DFT results

With r²SCAN+U, we obtain for Ba4YMn3O12 (No. 166) a Ba RMS displacement per axis at 0 K of 0.039 angstrom, an Y RMS displacement per axis at 0 K of 0.034 angstrom, a Mn RMS displacement per axis at 0 K of 0.037 angstrom and an O RMS displacement per axis at 0 K of 0.061 angstrom.

With DFT-r2SCAN, we obtain for La2SiO4Te (No. 57) a La RMS displacement per axis at 0 K of 0.034 angstrom, a Si RMS displacement per axis at 0 K of 0.041 angstrom, an O RMS displacement per axis at 0 K of 0.056 angstrom and a Te RMS displacement per axis at 0 K of 0.038 angstrom.

Calculations on SrLu2O4 (Pnma) with DFT-r2SCAN yield a Sr RMS displacement per axis at 0 K of 0.038 angstrom, a Lu RMS displacement per axis at 0 K of 0.029 angstrom and an O RMS displacement per axis at 0 K of 0.055 angstrom.

Calculations on CaFe3O(PO4)3 (No. 11) with r²SCAN+U yield a Ca RMS displacement per axis at 0 K of 0.050 angstrom, a Fe RMS displacement per axis at 0 K of 0.040 angstrom, a P RMS displacement per axis at 0 K of 0.040 angstrom and an O RMS displacement per axis at 0 K of 0.059 angstrom.

Calculations on Ti3O3N2 (Cmcm) with DFT-r2SCAN yield a Ti RMS displacement per axis at 0 K of 0.039 angstrom, an O RMS displacement per axis at 0 K of 0.057 angstrom and a N RMS displacement per axis at 0 K of 0.050 angstrom.

Calculations on Lu4Hf3O12 (P-1) with DFT-r2SCAN yield a Lu RMS displacement per axis at 0 K of 0.029 angstrom, a Hf RMS displacement per axis at 0 K of 0.027 angstrom and an O RMS displacement per axis at 0 K of 0.053 angstrom.

With DFT-r2SCAN, we obtain for YBiCu2O2S2 (P4mm) an Y RMS displacement per axis at 0 K of 0.037 angstrom, a Bi RMS displacement per axis at 0 K of 0.031 angstrom, a Cu RMS displacement per axis at 0 K of 0.058 angstrom, an O RMS displacement per axis at 0 K of 0.054 angstrom and a S RMS displacement per axis at 0 K of 0.053 angstrom.

With r²SCAN+U, we obtain for MnSc2SnO6 (No. 146) a Mn RMS displacement per axis at 0 K of 0.044 angstrom, a Sc RMS displacement per axis at 0 K of 0.040 angstrom, a Sn RMS displacement per axis at 0 K of 0.031 angstrom and an O RMS displacement per axis at 0 K of 0.054 angstrom.

Calculations on YCoF5 (No. 15) with r²SCAN+U yield an Y RMS displacement per axis at 0 K of 0.036 angstrom, a Co RMS displacement per axis at 0 K of 0.041 angstrom and a F RMS displacement per axis at 0 K of 0.070 angstrom.

With DFT-r2SCAN, we obtain for K2Ag2GeS4 (No. 70) a K RMS displacement per axis at 0 K of 0.073 angstrom, an Ag RMS displacement per axis at 0 K of 0.055 angstrom, a Ge RMS displacement per axis at 0 K of 0.044 angstrom and a S RMS displacement per axis at 0 K of 0.059 angstrom.

Calculations on Rb2BeF4 (No. 62) with DFT-r2SCAN yield a Rb RMS displacement per axis at 0 K of 0.051 angstrom, a Be RMS displacement per axis at 0 K of 0.064 angstrom and a F RMS displacement per axis at 0 K of 0.074 angstrom.

Calculations on NaTlAc2Te4 (No. 10) with r²SCAN+rVV10 yield a Na RMS displacement per axis at 0 K of 0.089 angstrom, a Tl RMS displacement per axis at 0 K of 0.044 angstrom, an Ac RMS displacement per axis at 0 K of 0.036 angstrom and a Te RMS displacement per axis at 0 K of 0.042 angstrom.

With DFT-r2SCAN, we obtain for CaZn2N2 (P-3m1) a Ca RMS displacement per axis at 0 K of 0.045 angstrom, a Zn RMS displacement per axis at 0 K of 0.041 angstrom and a N RMS displacement per axis at 0 K of 0.055 angstrom.

Calculations on Sr6HfO8 (No. 225) with DFT-r2SCAN yield a Sr RMS displacement per axis at 0 K of 0.039 angstrom, a Hf RMS displacement per axis at 0 K of 0.028 angstrom and an O RMS displacement per axis at 0 K of 0.058 angstrom.

With r²SCAN+rVV10, we obtain for Bi2CuF12 (P-1) a Bi RMS displacement per axis at 0 K of 0.034 angstrom, a Cu RMS displacement per axis at 0 K of 0.043 angstrom and a F RMS displacement per axis at 0 K of 0.068 angstrom.

With DFT-r2SCAN, we obtain for AgSe2 (No. 58) an Ag RMS displacement per axis at 0 K of 0.047 angstrom and a Se RMS displacement per axis at 0 K of 0.048 angstrom.

With DFT-r2SCAN, we obtain for Mn2Fe21B6 (No. 225) a Mn RMS displacement per axis at 0 K of 0.045 angstrom, a Fe RMS displacement per axis at 0 K of 0.040 angstrom and a B RMS displacement per axis at 0 K of 0.058 angstrom.

With DFT-r2SCAN, we obtain for In2(HPO3)3 (No. 176) an In RMS displacement per axis at 0 K of 0.039 angstrom, a H RMS displacement per axis at 0 K of 0.131 angstrom, a P RMS displacement per axis at 0 K of 0.046 angstrom and an O RMS displacement per axis at 0 K of 0.067 angstrom.

Calculations on BaIn(BO3)F2 (P63/m) with DFT-r2SCAN yield a Ba RMS displacement per axis at 0 K of 0.040 angstrom, an In RMS displacement per axis at 0 K of 0.037 angstrom, a B RMS displacement per axis at 0 K of 0.055 angstrom, an O RMS displacement per axis at 0 K of 0.060 angstrom and a F RMS displacement per axis at 0 K of 0.071 angstrom.

With DFT-r2SCAN, we obtain for MnGa2Se4 (No. 121) a Mn RMS displacement per axis at 0 K of 0.051 angstrom, a Ga RMS displacement per axis at 0 K of 0.045 angstrom and a Se RMS displacement per axis at 0 K of 0.044 angstrom.

With DFT-r2SCAN, we obtain for Heusler Co2MnGa a Co RMS displacement per axis at 0 K of 0.038 angstrom, a Mn RMS displacement per axis at 0 K of 0.038 angstrom and a Ga RMS displacement per axis at 0 K of 0.037 angstrom.

With DFT-r2SCAN, we obtain for ZnInCrS4 (No. 74) a Zn RMS displacement per axis at 0 K of 0.047 angstrom, an In RMS displacement per axis at 0 K of 0.039 angstrom, a Cr RMS displacement per axis at 0 K of 0.042 angstrom and a S RMS displacement per axis at 0 K of 0.048 angstrom.

With DFT-r2SCAN, we obtain for Ti8ON4 (No. 115) a Ti RMS displacement per axis at 0 K of 0.041 angstrom, an O RMS displacement per axis at 0 K of 0.051 angstrom and a N RMS displacement per axis at 0 K of 0.050 angstrom.

With DFT-r2SCAN, we obtain for CaLu2O4 (No. 227) a Ca RMS displacement per axis at 0 K of 0.046 angstrom, a Lu RMS displacement per axis at 0 K of 0.030 angstrom and an O RMS displacement per axis at 0 K of 0.054 angstrom.